## RuSc3Na3O8 (space group R-3m)
r2SCAN meta-GGA results
m_e* in the ab plane: 11 m0

## DyLiTe2 (space group P-3m1)
r2SCAN+rVV10 results
m_e* in the ab plane: 0.38 m0
electron m* (∥ c): 1.1 m0

## In2KCs3Cl6 (space group C2/m)
r2SCAN+rVV10 results
effective electron mass at 8° to the a direction: 0.67 m0
electron effective mass along the b axis: 0.68 m0
conduction-band effective mass at 8° from the normal to the (001) plane: 0.80 m0

## U3SrCs2S8 (space group R3m)
r2SCAN+rVV10 results
m_e* in the ab plane: 2.0 m0